Calculated properties

formula & case & method & remark & result \\
\hline
aqueous Si(OH)$_3$-OSi(OSiH$_3$)$_3$ + HF + H$_3$O⁺ reaction (Si–O cleavage, SiO$_2$ cluster model) & 3 further explicit waters, etchant at 1 mol/L, its parts already together, associative path & ωB97M-V/SMD//B3LYP-D4 & this method missed its lab check; in ωB97M-V/SMD it lies below a neighboring minimum, so is no barrier from that side & Gibbs energy of the second transition state relative to the separated reactants (H transfer, 25 °C) 32.3 kJ/mol \\
Se-doped SnO$_2$ (P42/mnm, 1.04% of O sites substituted, 5.7×10²⁰ cm⁻³) & periodic array of neutral dopants, at the undoped r2SCAN lattice, site symmetry m, no spin-orbit coupling & r2SCAN & not checked against measurements; another form is close in energy, and other methods may prefer it; other states lie between the host-like edges & calculated gap between the doped cell's filled and empty bands (at the sampled k-points) 1.250 eV \\
gas-phase dissociative ionization e⁻ + Nb(NMe2) → Nb + NMe2⁺ (rearranged) + 2 e⁻ & - & PBE0-D3(BJ)//ωB97X-D3(BJ) & not checked against measurements & thermochemical threshold energy at 0 K 9.26 eV \\
zinc-blende Ge$_{0.5}$Si$_{0.5}$ & Ir replacing Ge, ordered model, neutral, 1 unpaired electron & HSE06 & from a small supercell, whose images affect the defect strongly & on-site force constant of Ir (softest direction) 17.4 eV/Å²; on-site force constant of Ir (intermediate direction) 17.4 eV/Å²; on-site force constant of Ir (stiffest direction) 20.1 eV/Å² \\